First-principles data

We ran r2SCAN meta-GGA on Cd1 Mg3 S1 Te3 (R3m) and found that its E_f is -1.03 eV atom⁻¹.
When K1 Li1 Mg1 O2 (C2/m) is calculated with HSE06 hybrid DFT, the calculated energy gap is 5.09 eV.
When TiMo2NbC2 (Pm) is calculated with MACE-MPA-0 (machine-learned potential), the minimum optical phonon frequency ω_min at the Γ point (imaginary modes negative) is 128.2 1/cm.
We ran optB88-vdW on Cu4Ni2Sn3Sb3 (R32) (+3% biaxial strain in the (11-20) plane) and found that its DOS within ~0.4 eV of EF is 0.422 states/eV per atom.
When MgC2 (P42/mnm) (+1% biaxial strain in the (001) plane, other dimensions held) is calculated with DFT-LDA (remark: without LO-TO splitting), the ω_max(Γ) is 1962 1/cm.
We ran PET-OMAD-S+D3(BJ) (machine-learned potential) on ordered GaSe0.5S0.5 (R3m) (-1% biaxial strain parallel to (0001)) and found that its E(ε) − E(0) is 2.017 meV per atom and its mean in-plane normal stress in the tension-positive convention is -1.470 GPa.
When ordered Hf0.5Zr0.5Mo (Fm-3m) (cell parameters taken from HfTaMo2) is calculated with SCAN, the average band velocity magnitude at EF is 4.810 10⁵ m/s.
When SrPbMg2O2S2 (P3m1) is calculated with rVV10 (remark: doubtful), the hole conductivity effective mass (directional harmonic mean) is 1.736 m₀.